At the r2SCAN level, amorphous Y2O3-doped HfO2 (11.7 mol% Y2O3) (remark: a learned potential made the glass) shows a static dielectric constant ε0 of 19.398. According to r2SCAN, amorphous Ge13Se52Te35 (remark: a learned potential made the glass) has a static dielectric constant ε0 of 18.052. At the r2SCAN level, amorphous Ta2O5-doped ZrO2 (17.6 mol% Ta2O5) (remark: a learned potential made the glass) shows a static dielectric constant ε0 of 22.094. According to r2SCAN, amorphous Al2O3-doped Ta2O5 (15 mol% Al2O3) (remark: a learned potential made the glass) has a static dielectric constant ε0 of 15.875. According to r2SCAN, a-La2O3-Al2O3-Nb2O5 (25 mol% Al2O3 and 20 mol% Nb2O5, balance La2O3) (remark: a learned potential made the glass) has a static dielectric constant ε0 of 19.971. At the r2SCAN level, a-In0.59Zn0.34Ga0.07O1.33 (remark: a learned potential made the glass) shows a static dielectric constant ε0 of 14.874. According to r2SCAN, a-HfO2-Al2O3-TiO2 (16.6 mol% TiO2 and 10.5 mol% Al2O3, balance HfO2) (remark: a learned potential made the glass) has a static dielectric constant ε0 of 18.778. According to r2SCAN, a-Zn0.56Sn0.44O1.44 (remark: a learned potential made the glass) has a static dielectric constant ε0 of 14.119. At the r2SCAN level, a-SiO2-Al2O3-MgO (22 mol% Al2O3 and 9.8 mol% MgO, balance SiO2) (remark: a learned potential made the glass) shows a static dielectric constant ε0 of 5.608. At the r2SCAN level, a-Se57Ge23Te20 (remark: a learned potential made the glass) shows a static dielectric constant ε0 of 10.361. At the r2SCAN level, a-Si0.45C0.25N0.3 (2.381 g/cc) (remark: a learned potential made the glass) shows a static dielectric constant ε0 of 9.102. At the r2SCAN level, amorphous B69Na21Al10 oxide (remark: a learned potential made the glass) shows a static dielectric constant ε0 of 5.111.